Calculated properties

Compound  Space group  Case  Functional  Remark  Result
CO adsorbed on the bare a-InGaZnO₄ surface (a = amorphous)  -  adsorbed without dissociation, 0.86/nm²  RPBE-D3//r2SCAN+rVV10  not checked against measurements; one small patch, and a learned potential made the glass; a bond of the surface opens  adsorption energy (negative if bound) -0.90 eV
gas-phase dissociation Ir(acac)3 → Ir(acac)2 + acac  -  acac: acetylacetonato  r2SCAN-D4//ωB97X-D3(BJ)  not checked against measurements  bond strength (BDE, 0 K) 3.38 eV
a-In-Zn-O (cation ratio In:Zn = 1:1)  -  In atom (neighbours O at 2.07, 2.09, 2.09, 2.17 and 2.42 Å; nearest metal Zn at 2.88 Å; 4.97 Å from the defect) at an O vacancy (charge +1; the missing O was bonded to 1 In and 3 Zn; nearest metals In at 1.8 Å, Zn at 1.9 Å, Zn at 2.2 Å, Zn at 2.6 Å and Zn at 3.3 Å)  LAK on r2SCAN geometries  not checked against measurements; a learned potential made the glass; it may ionize in a larger cell; the isotropic part lacks core polarization; this form is never the stable one in HSE06  isotropic hyperfine constant A_iso of ¹¹⁵In 63.5 MHz; ¹¹⁵In A-tensor principal value (smallest by absolute value) 61.4 MHz; ¹¹⁵In HFCC (intermediate-magnitude principal component) 61.6 MHz; ¹¹⁵In hyperfine coupling tensor principal component (largest in magnitude) 67.5 MHz
tetragonal (P42/nmc) ZrO₂ co-doped with Y on 6.25% and Ga on 6.25% of the cation sites, with compensating vacancies on 3.12% of the O sites  -  zero pressure, one Zr₂₈Y₂Ga₂O₆₂ SQS  HSE06  not checked against measurements  average high-frequency dielectric constant ε∞ 4.60
RuAl(110) + 8.0 H/nm² (adsorbed on the bare surface)  -  removal of one surface atom as AlH3(g), lateral cell area of 1.00 nm²  RPBE//r2SCAN+rVV10  not checked against measurements; an upper bound; r2SCAN+rVV10's magnetism here may be an artefact  removal energy at the easiest site found, with any ligands taken from the surface 6.35 eV
hexagonal Li₅N₃Ni₃  P6̄2m  (0001) single crystal, transport along [112̄0], fully diffuse surface scattering (p = 0)  r2SCAN + a Boltzmann size-effect model  not checked against measurements; its bulk resistivity comes from a calculation that missed its lab check  line resistivity at 295 K (5 nm CD, aspect ratio 1) 844 μΩ-cm; line resistivity at 295 K (10 nm CD, aspect ratio 1) 439 μΩ-cm; line resistivity at 295 K (20 nm CD, aspect ratio 1) 237 μΩ-cm
cubic O₄Pt₃  Pm3̄n  DFT-r2SCAN optimised crystal structure  LAK  -  resistivity–mean free path product, constant-λ approximation 16.7 ×10⁻¹⁶ Ω m²
gas-phase reaction Zr(nPr)(NMe2)3 → ZrH(NMe2)3 + propene  -  -  ωB97M(2)//PBE0-D3(BJ)  not checked against measurements  ΔH(298 K) of reaction 106.0 kJ mol⁻¹
the gas-phase reaction SnH3(NEt2) → SnH3 + NEt2  -  -  a collision-limit estimate on r2SCAN-D4//PBE0-D3(BJ)  not checked against measurements  upper limit of log10 k∞ (k∞ in s⁻¹) at 200 °C -5.6; upper limit of log10 k∞ (k∞ in s⁻¹) at 300 °C -1.5; upper limit of log10 k∞ (k∞ in s⁻¹) at 400 °C 1.5
aqueous cleavage of the Sn-O bond of Sn(OH)3-OGa(OH)2(H2O) (a cluster model of an oxide of In, Ga, Zn or Sn, such as IGZO or ITO) by H2O2 (keeping its O-O bond)  -  1 M etchant, 3 more waters treated explicitly, bond from the metal to the incoming group forms first  ωB97M-V/C-PCM//B3LYP-D4  this method missed its lab check; includes the metal's uptake of water; the metal may hold too few waters; forms with a further bridge, which can be much lower, were left out  relative Gibbs energy of IM3 (bond unbroken, new non-aqua ligand on the metal center, separated reactants = 0, 25 °C) -23.0 kJ mol⁻¹; free energy of the Sn–O bond-breaking transition state TS4 relative to the isolated reactants at 25 °C -22.8 kJ mol⁻¹; relative free energy of the product complex (PC) at 25 °C, with the sum of the isolated reactants set to zero -16.8 kJ mol⁻¹
N_O defect in a-In-Ga-O (In/Ga = 2/1)  -  -  HSE06  a learned potential made the glass; not checked against measurements, and a related check on crystals missed; a single hole may be bound too weakly  SD of the (+1/0) CTL over sites 0.47 eV; SD of the (0/-1) CTL over sites 0.28 eV; width (standard deviation) of the distribution over sites of VBM-referenced (+1/0) transition levels 0.43 eV; width (standard deviation) of the distribution over sites of VBM-referenced (0/-1) transition levels 0.31 eV
amorphous phase of In-Ga-Zn-O with 4:1:1 cation stoichiometry  -  In atom (bonded to 5 O; 3.19 Å from the defect) at an O vacancy (charge 0; the missing O was bonded to 2 In and 1 Ga; nearest metals In at 1.6 Å, In at 1.8 Å, Ga at 2.8 Å, In at 3.2 Å and In at 3.9 Å)  LAK on r2SCAN geometries  such values missed their lab check, which had only other elements; a learned potential made the glass; includes a lasting rearrangement of the glass  quadrupole coupling constant C_Q of ¹¹⁵In 158 MHz
aqueous half-reaction [Fe(C2H5NO2)(OH)(H2O)4]²⁺ + e⁻ ⇌ [Fe(C2H4NO2)(H2O)4]⁺ + H2O  -  ligand, in any protonation state: glycinate  r2SCAN-D4/SMD//B3LYP-D4 with 12 explicit outer waters  the method's mean absolute error on like measurements is 0.30 V  standard reduction potential E° versus the standard hydrogen electrode 0.03 V
β-Si3N4(0001) with 6.0 NH2 and 6.0 NH per nm²  -  N atom (in Cl2H2NZr; bonded to 2 H and Zr) of the adsorbed product of the step N-ZrCl3* + NH3 → N-ZrCl2(NH2)* + HCl (earlier: ZrCl4 binds at N-H and loses Cl as HCl), coverage 0.67 per nm²  r2SCAN ΔSCF on r2SCAN+rVV10 geometries  its lab check passed, but had no case like this; the product may have lower forms  N 1s XPS peak position on a binding-energy scale zeroed at the adsorbate-free surface's vacuum level and calibrated with one measured line 400.88 eV; N 1s relative binding energy (substrate line set to zero) 0.46 eV; initial-state component of the N 1s binding energy shift with respect to the substrate line -0.03 eV; final-state contribution to the N 1s core-level shift relative to the substrate peak 0.49 eV
gas-phase reaction GeEt3 → GeEt2 + Et  -  -  a collision-limit estimate on r2SCAN-D4//PBE0-D3(BJ)  not checked against measurements  upper limit of log10 k∞ (k∞ in s⁻¹) at 200 °C -1.0; upper limit of log10 k∞ (k∞ in s⁻¹) at 300 °C 2.7; upper limit of log10 k∞ (k∞ in s⁻¹) at 400 °C 5.2
wurtzite GaN  P6₃mc  substitutional chlorine impurity at the nitrogen site (ClN), +2 charge state, 1 × 10²⁰ defects per cm³, at 300 K within the relaxation time approximation, excluding scattering by free carriers  PBEsol (partly with r2SCAN force constants) + T-matrix and Boltzmann transport  the same calculation in r2SCAN missed its lab check on dopants that give free carriers; the defect's scattering is probably a little low  frequency up to which the spectral thermal conductivity integrates to 50% of κ_lat 2.0 THz; mean free path below which phonons carry 50% of the heat 980 nm
SH → S + H (gas phase)  -  -  ωB97M-V//ωB97X-D3(BJ)  not checked against measurements  bond strength (BDE, 0 K) 3.67 eV
rhombohedral O₆Pb₂TiZr  R3m  substitutional aluminum impurity at the titanium site (AlTi)  r2SCAN with HSE06 band edges + a polaron self-interaction correction  this method missed its lab check on levels  ZPL energy for electron capture by the 0 charge state 3.64 eV; E_rel (e⁻ capture at q = 0) 1.03 eV; mean energy of the phonons coupled to electron capture by a center of charge 0 42 meV; classical NMP barrier (e⁻ capture, initial charge state 0) 1.65 eV; emission bandwidth at 300 K for electron capture by a center of charge 0 0.60 eV
polar orthorhombic (Pca21) HfO2 with Ca on 3.12% of the cation sites and compensating vacancies on 1.56% of the O sites  -  (001) film at 0% biaxial strain, one quasi-random Hf31CaO63 cell, uniform polarization reversal with oxygen crossing the cation planes, through Pbcm  LDA  not checked against measurements  polarization switching barrier 167.2 meV per formula unit; E_reversed − E_initial (dopants fixed in place) -0.1 meV per formula unit; switched charge density along c divided by two (Ps) 66.1 μC cm⁻²
orthorhombic HfO₂  Pca2₁  substitutional chromium impurity at the hafnium site (CrHf)  r2SCAN  -  nearest-neighbour Cr–O distance, charge state -2 2.02 Å; off-center distance of the Cr dopant, charge state -2 0.20 Å; nearest-neighbour Cr–O distance, charge state -4 2.02 Å; off-center distance of the Cr dopant, charge state -4 0.85 Å
dehydrated surface of amorphous SiO₂ bearing strained, exposed Si centers and 1.4 free OH groups per square nanometer  -  reaction SnCl4 → SnCl3* + Cl*, lateral cell area: 1.45 nm²  rev-vdW-DF2//r2SCAN+rVV10  not checked against measurements; one patch of a glass that a learned potential made; the slab has a lower form  reaction energy before product desorption, relative to the separated reactants -1.00 eV
otherwise adsorbate-free Ge(001)-2×1 at −3.0% in-plane strain  -  reaction H* + H* → H2(g) (recombinative desorption) at the two atoms of one dimer (Ge-H and Ge-H), 2.41 nm² slab cell  transition-state theory on rev-vdW-DF2//r2SCAN+rVV10  r2SCAN+rVV10 missed its lab check on barriers; a higher saddle may lie on the way; other bonds change too; the surface rearranged as it relaxed  base-10 logarithm of the barrier-crossing rate constant in s⁻¹ at 300 °C -0.6; base-10 logarithm of the barrier-crossing rate constant in s⁻¹ at 400 °C 1.5; base-10 logarithm of the barrier-crossing rate constant in s⁻¹ at 500 °C 3.1
solution equilibrium I^- + [Ru(H₂O)₆]^3+ <=> [RuI(H₂O)₅]^2+ + H₂O with water as the solvent  -  -  PBE0-D3(BJ)/SMD//B3LYP-D4 with 12 explicit outer waters  the same calculation in ωB97M-V/SMD missed its lab check; the method's mean absolute error on like measurements is 2.2 log units  log10 of the stability constant at 25 °C 3.0
a free-standing (101) film of 8 cation layers cut from polar orthorhombic (Pca21) Hf0.5Zr0.5O2  -  polar axis c, Hf and Zr in alternate planes, at -3% biaxial strain, with 1 × (OH⁻ added on the positive face and H⁺ added on the negative face) per 35 Å² cell  PBEsol on r2SCAN+rVV10 geometries  not checked against measurements  γ_surf (mean of both faces, relative to the equally strained crystal and free H2O at 0 K) 1.06 J/m²; energy relative to the bulk monoclinic (P21/c) phase without strain and free H2O at 0 K 411.9 meV per cation; energy of the equally strained parent crystal relative to the unstrained bulk monoclinic (P21/c) phase 124.4 meV per cation
gas-phase dissociative ionization e⁻ + RhCp(cod) → RhCp + cod⁺ + 2 e⁻  -  cod: 1,5-cyclooctadiene  B2GP-PLYP-D3(BJ)//ωB97X-D3(BJ)  not checked against measurements  0 K thermochemical limit for the reaction 12.71 eV
one cesium atom on free-standing monolayer 1H-MoS₂ with oxygen in place of one sulfur of the upper face  -  adsorbed state for incidence from below  r2SCAN+rVV10  the spin state depends on the k-mesh  site-projected moment of Cs (Hirshfeld scheme) 0.00 μ_B; net magnetic moment (spin) 1 μ_B
HBr/α-Al₂O₃(0001) adsorption system (2.9 molecules nm⁻², initially clean surface)  -  removal of one surface atom as AlBr3(g), lateral cell area of 1.37 nm²  RPBE//r2SCAN+rVV10  not checked against measurements; an upper bound  removal energy at the easiest site found, with any ligands taken from the surface 6.10 eV
dissociative (e,2e) reaction of gas-phase BaH₂ leading to neutral BaH and the H⁺ ion  -  -  CCSD(T)//ωB97X-D3(BJ)  not checked against measurements  0 K thermochemical limit for the reaction 16.00 eV
gas-phase reaction AlH2(OMe) → AlH(OMe) + H  -  -  PBE0-D3(BJ)  -  d_reactant(Al-H), leaving ligand 1.584 Å; total Wiberg-Mayer bond order to the dissociating ligand 0.89; relaxed bond stiffness (inverse compliance) of the bond being cleaved 211 N/m; atoms-in-molecules (AIM) charge on the leaving ligand in the reactant -0.74 e; De (frozen fragment geometries) 348 kJ mol⁻¹
Ge (Fd-3m) with Bi on 0.463% of the Ge sites (2.0×10²⁰ cm⁻³)  -  periodic array of neutral dopants, at the undoped r2SCAN lattice, no spin-orbit coupling, conduction band edge taken at L  r2SCAN  not checked against measurements  doping-induced valence band edge shift (aligned at the host cores) -0.014 eV; VBM spectral weight 100 %; projection of the VBM state onto Bi 0.6 %; conduction-band shift ΔEc relative to the undoped crystal, aligned at the host cores -0.030 eV; retained spectral weight at the conduction band minimum (CBM) 98 %; Bi character of the CBM 1.1 %
formation of O⁺ and MnBr by cleavage of the rearranged molecular ion MnOBr⁺ in the gas phase  -  -  ωB97M-V//ωB97X-D3(BJ)  not checked against measurements; unsure, as CCSD(T) disagrees  reaction energy for dissociation at 0 K 8.34 eV
Cl_i in a-In-Zn-O (In:Zn = 5:1)  -  at a site where it rests at charge -1 as a chloride ion, with Cl bonded to Zn at 2.41 Å, Zn at 2.42 Å, In at 2.83 Å, Fermi level at the conduction band minimum, against ½Cl2  DD-PBE0  a learned potential made the glass; not checked against measurements; one site in one model  defect formation energy, q = -1 -1.11 eV